Calculated properties

With RPBE ΔSCF on r2SCAN+rVV10 geometries, we obtain for a surface Mo atom (bonded to 10 Mo, and to Mo of the adsorbate; 0.1 Å above the adsorbate-free surface's top heavy atom) beside intact adsorbed Mo(C6H6)2 on bare Mo(110) (coverage 0.89 per nm²) (remark: its lab check passed, but had no case like this; partly dissociated, with a bond stretched by over 18%) a Mo 3d5/2 BE (vs. EF, one-point calibration to experiment) of 227.71 eV and a Mo 3d5/2 chemical shift referenced to the substrate's own Mo 3d5/2 line of -0.19 eV.